When Cs₂TeSeS₄ (No. 1) is calculated with HSE (remark: doubtful), the hole effective mass mh* harmonically averaged over directions is 0.838 m₀.
When zircon-type GdVO₄ is calculated with r²SCAN, the conduction-band effective mass is 1.09 m₀.
We ran r²SCAN+D3(BJ)+SOC on TaSi₂ (No. 70) and found that its DOS near EF (about ±0.4 eV) is 0.258 states/eV per atom.
We ran BEEF-vdW on Mn₂NiPdAl₄ (No. 47) (1/1 superlattice) and found that its net magnetic moment μ is 0.53 μB/atom.
We ran HISS on ordered Hf₀.₅Ti₀.₅V₃ (No. 99) (1/1 superlattice) (remark: doubtful: it relaxed to a cell whose proportions differ from the given one's by over 8%) and found that its DOS near EF (about ±0.4 eV) is 0.904 states/eV per atom.
We ran HSE on HfTiGe₂O₈ (No. 82) (1/1 superlattice) and found that its calculated VBM–CBM gap is 4.31 eV.
When YGaSi₂ (No. 123) is calculated with HSE, the calculated VBM–CBM gap is 0.00 eV.
We ran r²SCAN on Sc₄Ru₂LiCu (No. 123) (1/1 superlattice) and found that its crystallographic density Dx is 5.551 g cm⁻³, its mean nearest-neighbour (NN) spacing is 2.792 Å, its a-axis lattice constant is 4.574 Å, its lattice parameter c is 6.470 Å, its average nearest-neighbor distance around Cu (CN = 8) is 2.783 Å and its average nearest-neighbor distance around Li (CN = 8) is 2.819 Å.
When ZrTiSeTe3 (Pm) is calculated with HSE06+D3(BJ), the DOS near EF (about ±0.4 eV) is 0.222 states/eV per atom.
We ran r²SCAN on rock-salt YN (Fm-3m) and found that its bulk modulus B is 170 GPa.
We ran GGA-PBEsol on Y₃Sc₃Zn₂N₂ (No. 166) (1/1 superlattice) and found that its θD from elastic constants is 463.6 K.
When Ga₂AlBP₃Sb (No. 156) (1/1 superlattice) is calculated with MACE-MPA-0 (machine-learned potential), the θD from elastic constants is 324.2 K.